Computed values

An O atom (neighbours Ga at 1.86 Å (which has 4 O), Ga at 1.92 Å (5 O), Zn at 2.09 Å (5 O), Ga at 2.20 Å (6 O)) in amorphous Ga-Zn oxide (Ga:Zn = 5:1) (defect-free, quenched sample 3, 1 eV broadening, energy scale calibrated to ZnO's measured peak) was studied in r2SCAN with half a core hole (remark: such values missed their lab check; a learned potential made the glass), where its oxygen K-edge XAS onset (0.25 Mb cross-section threshold) equals 532.77 eV, its centroid energy of the O K-edge absorption spectrum between 528 and 548 eV equals 539.34 eV, its oxygen K-edge absorption peak energy (1st of 4 peaks) equals 535.7 eV, its O K-edge absorption peak energy (2nd of 4 peaks) equals 538.5 eV, its E_peak (O K-edge absorption, peak 3 of 4) equals 539.9 eV and its photon energy of the 4th of 4 absorption maxima at the oxygen K edge equals 545.2 eV.

An O atom (neighbours Ga at 1.82 Å (which has 5 O), In at 2.07 Å (5 O), In at 2.08 Å (6 O)) in amorphous In-Ga oxide (In:Ga = 1:5) (defect-free, quenched sample 5, 1 eV broadening, energy scale calibrated to ZnO's measured peak) was studied in r2SCAN with a full core hole (remark: such values missed their lab check; a learned potential made the glass), where its oxygen K-edge XAS onset (0.25 Mb cross-section threshold) equals 532.18 eV, its centroid energy of the O K-edge absorption spectrum between 528 and 548 eV equals 538.76 eV, its oxygen K-edge absorption peak energy (1st of 3 peaks) equals 533.7 eV, its O K-edge absorption peak energy (2nd of 3 peaks) equals 537.5 eV and its E_peak (O K-edge absorption, peak 3 of 3) equals 539.8 eV.

An O atom (neighbours Ga at 1.88 Å (which has 4 O), Ga at 1.90 Å (4 O), Ga at 1.92 Å (5 O)) in amorphous Ga-Zn oxide (Ga:Zn = 2:1) (defect-free, quenched sample 6, 1 eV broadening, energy scale calibrated to ZnO's measured peak) was studied in r2SCAN with a full core hole (remark: such values missed their lab check; a learned potential made the glass), where its oxygen K-edge XAS onset (0.25 Mb cross-section threshold) equals 532.98 eV, its centroid energy of the O K-edge absorption spectrum between 528 and 548 eV equals 538.71 eV, its oxygen K-edge absorption peak energy (1st of 2 peaks) equals 534.7 eV and its O K-edge absorption peak energy (2nd of 2 peaks) equals 539.1 eV.

Within LAK with a full core hole on r2SCAN geometries, an O atom (neighbours Zn at 1.98 Å (which has 4 O), Zn at 2.00 Å (4 O), In at 2.16 Å (5 O), In at 2.20 Å (6 O)) in underdense amorphous InGaZnO4 of density 5.53 g/cm³ (pristine, quenched model 7, 1 eV broadening, energies calibrated against the measured ZnO peak) (remark: such values missed their lab check; a learned potential made the glass) is found to have an oxygen K-edge XAS onset (0.25 Mb cross-section threshold) of 532.12 eV, a centroid energy of the O K-edge absorption spectrum between 528 and 548 eV of 538.12 eV, an oxygen K-edge absorption peak energy (1st of 2 peaks) of 533.8 eV and an O K-edge absorption peak energy (2nd of 2 peaks) of 536.2 eV.